Simulation summary

Calculations on D022 VAl₃ with PBEsol+DMFT yield a largest local d moment surviving at long times in the paramagnet of 0.165 μ_B and a largest instantaneous d-shell magnetic moment of 1.843 μ_B. Calculations on Hf₂V₂C₃N in Pmmm, No. 47 with PBEsol+DMFT yield a largest local d moment surviving at long times in the paramagnet of 0.533 μ_B and a largest instantaneous d-shell magnetic moment of 1.830 μ_B. Calculations on MnFe in P-3m1, No. 164 with PBEsol+DMFT yield a largest local d moment surviving at long times in the paramagnet of 0.378 μ_B, a largest instantaneous d-shell magnetic moment of 2.056 μ_B and a m*/m_band of 1.504. Calculations on a neutral Fe-site vacancy in FeNiZn₂ in P4mm, No. 99 (32 atoms per supercell) with PBEsol+DMFT yield a largest local d moment surviving at long times in the paramagnet of 1.994 μ_B and a largest instantaneous d-shell magnetic moment of 2.396 μ_B. Calculations on Ca₂VO₃ in C2/m, No. 12 with PBEsol+DMFT yield a largest local d moment surviving at long times in the paramagnet of 2.912 μ_B and a largest instantaneous d-shell magnetic moment of 2.991 μ_B. Calculations on ZrCo5 in F-43m with PBEsol+DMFT yield a largest local d moment surviving at long times in the paramagnet of 1.527 μ_B and a largest instantaneous d-shell magnetic moment of 1.827 μ_B. Calculations on BaRuP in P4/nmm, No. 129 with PBEsol+DMFT yield a largest local d moment surviving at long times in the paramagnet of 0.043 μ_B, a largest instantaneous d-shell magnetic moment of 1.425 μ_B and a m*/m_band of 1.042. With PBEsol+DMFT, we obtain for Mg2InCr3S8 in R-3m (remark: not the ground state) a largest local d moment surviving at long times in the paramagnet of 3.140 μ_B and a largest instantaneous d-shell magnetic moment of 3.340 μ_B. With PBEsol+DMFT, we obtain for AlVO₄ in Pnc2, No. 30 a largest local d moment surviving at long times in the paramagnet of 0.040 μ_B and a largest instantaneous d-shell magnetic moment of 1.449 μ_B. With PBEsol+DMFT, we obtain for NbB₃ in C2/c, No. 15 a largest local d moment surviving at long times in the paramagnet of 0.000 μ_B and a largest instantaneous d-shell magnetic moment of 1.675 μ_B. With PBEsol+DMFT, we obtain for TaRu3 in P63/mmc a largest local d moment surviving at long times in the paramagnet of 0.127 μ_B, a largest instantaneous d-shell magnetic moment of 1.537 μ_B and a m*/m_band of 1.164. Calculations on a Re-for-Mn substitution in W₂MnB₂ in P4/mbm, No. 127 (1 out of 6) with PBEsol+DMFT (remark: not the ground state) yield a largest local d moment surviving at long times in the paramagnet of 1.931 μ_B and a largest instantaneous d-shell magnetic moment of 2.536 μ_B. Calculations on a neutral O-site vacancy (site 2 of 3) in RhPO₅ in C2/c, No. 15 (28 atoms per supercell) with PBEsol+DMFT yield a largest local d moment surviving at long times in the paramagnet of 0.151 μ_B and a largest instantaneous d-shell magnetic moment of 1.430 μ_B. With PBEsol+DMFT, we obtain for a Cl-for-C substitution (site 3 of 3) in Ta₄Nb₂C₅ in C2/m, No. 12 (Cl doping level: 20%) a largest local d moment surviving at long times in the paramagnet of 0.104 μ_B and a largest instantaneous d-shell magnetic moment of 1.685 μ_B. Calculations on Sc2Co6B in Fm-3m with PBEsol+DMFT yield a largest local d moment surviving at long times in the paramagnet of 0.299 μ_B and a largest instantaneous d-shell magnetic moment of 1.436 μ_B. With PBEsol+DMFT, we obtain for neutral antisite Pt on the Co sublattice (next to 2 Co, 8 Cu and 2 Pt) in Co₂PtCu₅ in Cmmm, No. 65 (32 atoms per supercell) a largest local d moment surviving at long times in the paramagnet of 1.658 μ_B and a largest instantaneous d-shell magnetic moment of 1.848 μ_B. With PBEsol+DMFT, we obtain for the (100) surface of SrFe2NAs in Cmcm (5.8 Å film) a largest local d moment surviving at long times in the paramagnet of 1.391 μ_B, a largest instantaneous d-shell magnetic moment of 2.147 μ_B and a m*/m_band of 2.653. With PBEsol+DMFT, we obtain for Ni₂AgCuIn₈ in P422, No. 89 a largest local d moment surviving at long times in the paramagnet of 0.065 μ_B, a largest instantaneous d-shell magnetic moment of 0.965 μ_B and a m*/m_band of 1.097. Calculations on a Ga-for-Ni substitution (site 2 of 2) in NiWO₄ in C2/m, No. 12 (1 out of 4) with PBEsol+DMFT yield a largest local d moment surviving at long times in the paramagnet of 1.862 μ_B and a largest instantaneous d-shell magnetic moment of 1.911 μ_B. Calculations on the (100) surface of HfTi2Si2 in P4/mbm (6.9 Å film) with PBEsol+DMFT yield a largest local d moment surviving at long times in the paramagnet of 0.277 μ_B, a largest instantaneous d-shell magnetic moment of 1.667 μ_B and a m*/m_band of 1.129. Calculations on a neutral Br-site vacancy in Ag₂RhBr₆ in P-31m, No. 162 (27 atoms per supercell) with PBEsol+DMFT yield a largest local d moment surviving at long times in the paramagnet of 0.045 μ_B and a largest instantaneous d-shell magnetic moment of 1.161 μ_B. Calculations on a Sn-for-Pd substitution in Cr₃PdN in R-3m, No. 166 (1 out of 7) with PBEsol+DMFT (remark: not the ground state) yield a largest local d moment surviving at long times in the paramagnet of 0.913 μ_B and a largest instantaneous d-shell magnetic moment of 2.265 μ_B. Calculations on the (100) surface of DyMn2Ge2 in I4/mmm (7.8 Å film) with PBEsol+DMFT yield a largest local d moment surviving at long times in the paramagnet of 3.014 μ_B and a largest instantaneous d-shell magnetic moment of 3.274 μ_B. With PBEsol+DMFT, we obtain for a Fe-for-Ni substitution (next to 12 Ni) in Ni₇Zn in Fm-3m, No. 225 (1 out of 28) a largest local d moment surviving at long times in the paramagnet of 2.323 μ_B and a largest instantaneous d-shell magnetic moment of 2.631 μ_B.